{"compound": "product complex of the gas-phase protolysis Co(EtCp)2 + CH3OH → Co(CH3O)(EtCp) + EtCpH", "system": "doublet; EtCpH: 1-ethylcyclopentadiene", "method": "ωB97X-D3(BJ)", "Co-C distance (bond that the reaction breaks) [Å]": 2.10, "Co-C Mayer bond order (bond that the reaction breaks)": 1.08, "H-O distance (bond that the reaction breaks) [Å]": 4.53, "H-O Mayer bond order (bond that the reaction breaks)": 0.00, "Co-O distance (bond that the reaction forms) [Å]": 1.80, "Co-O Mayer bond order (bond that the reaction forms)": 0.91}
{"compound": "gas-phase reaction CoCp2 + SiCl(OSiH3)3 → CoCpCl + Si(OSiH3)3(cyclo[CHCHCHCHCH])", "system": "second reactant: a molecular model of a chloride; surface modeled: silica", "method": "ωB97X-D3(BJ)", "Co-C distance (reacting bond in the first reactant) [Å]": 2.08, "Co-C Mayer bond order (reacting bond in the first reactant)": 2.18, "Hirshfeld charge on the Co in the first reactant [e]": 0.12, "Si-Cl distance (reacting bond in the second reactant) [Å]": 2.06, "Si-Cl Mayer bond order (reacting bond in the second reactant)": 1.12, "Hirshfeld charge on the Si at the reaction site in the second reactant [e]": 0.57}